Simulation summary

tetragonal SnO2 (P42/mnm) doped with 8.6×10²⁰ cm⁻³ H (1.56% of the O sites), regularly spaced neutral dopants, constrained to the pristine r2SCAN cell, no SO coupling by TASK on r2SCAN geometries (remark: not checked against measurements; the Fermi level is uncertain) -> penetration of the Fermi level into the conduction band 0.856 eV